Simulation summary

## RbMg₄Bi₃ (space group P4/mmm)
DFT (r2SCAN) results
total magnetic moment per atom: 0.00 Bohr magnetons per atom

## Sb₅O₇I (space group Pnn2)
an independent-particle absorption spectrum (r²SCAN, shifted to HSE06's gap) results
calculated optical absorption edge minus bandgap: 0.10 eV
birefringence (λ = 589 nm): 0.052
refractive index at a wavelength of 589 nm: 2.22
lab value: Sb5O7I (2MA (beta), Pc): size of the birefringence = 0.035 (at 632.8 nm, 298 K, in the a-c plane); Sb5O7I (2MC (alpha), P21/c): refractive index = 2.25 (n1, first main vibration direction in the a-c plane)

## Ho₂NiSi (space group Amm2), spin-orbit: if heavy
isotropic Eliashberg theory in r²SCAN results
superconducting critical temperature Tc from the isotropic Eliashberg equations: 0.1 K

## herzenbergite (SnS)
optB86b-vdW results
density: 5.13 g/cm3
energy relative to competing phases: -121 meV/atom
lab value: density = 5.22 g/cm³ (orthorhombic, 298 K)